Simulation summary

Co5Ga4Al (P4/mmm), (110) surface, 6.0 Å film by DFT-PBEsol → surface energy γ 1.90 J m⁻²
Ni2Pt (001) surface (#141), t_film = 22.0 Å by MEAM (force field) → surface energy γ 2.15 J m⁻²
Cd3S2Se3Zn2 (11-20) surface (#160), t_film = 8.2 Å by HSEsol (remark: doubtful: it includes the strain energy of another functional's geometry) → surface energy γ 0.35 J m⁻²
C40 CrSi2 (P6222), (0001) surface, 6.3 Å film by DFT (LDA) (remark: doubtful: it includes the strain energy of another functional's geometry) → surface energy γ 2.25 J m⁻²
KRhSe2 (11-20) surface (#164), t_film = 9.6 Å by r2SCAN+rVV10 → surface energy γ 0.86 J m⁻²
AlNV2 (11-20) surface (#194), t_film = 4.3 Å by DFT-HSE06 (remark: doubtful: it includes the strain energy of another functional's geometry) → surface energy γ 2.17 J m⁻²
Ga2Pt2Zn (100) surface (#127), t_film = 3.5 Å by PET-OMat-S (machine-learned potential) → surface energy γ 1.19 J m⁻²
Ba2NbO4 (001) surface (#139), t_film = 13.2 Å by MACE-MPA-0 (machine-learned potential) → surface energy γ 0.31 J m⁻²
Cu2P (111) surface (#225), t_film = 15.6 Å by DFT-r2SCAN → surface energy γ 0.77 J m⁻²
FePtSc2 (110) surface (#123), t_film = 4.5 Å by r2SCAN+rVV10 → surface energy γ 1.90 J m⁻²
AlCa2GaIr2 (001) surface (#15), t_film = 4.2 Å by SG4 (remark: doubtful: it includes the strain energy of another functional's geometry) → surface energy γ 1.20 J m⁻²
AgAu2SrZn2 (11-20) surface (#164), t_film = 8.9 Å by r2SCAN+D4 → surface energy γ 1.04 J m⁻²
Ag4CuZn5 (P4/mmm), (110) surface, 8.3 Å film by DFT-r2SCAN → surface energy γ 1.07 J m⁻²
MoV5 (100) surface (#12), t_film = 11.0 Å by DFT-HSE06 (remark: doubtful: it includes the strain energy of another functional's geometry) → surface energy γ 2.93 J m⁻²
PdPt8 (110) surface (#139), t_film = 11.7 Å by DFT-r2SCAN → surface energy γ 2.06 J m⁻²
Au2Pd5V (100) surface (#139), t_film = 9.8 Å by DFT-HSE06 (remark: doubtful: it includes the strain energy of another functional's geometry) → surface energy γ 0.98 J m⁻²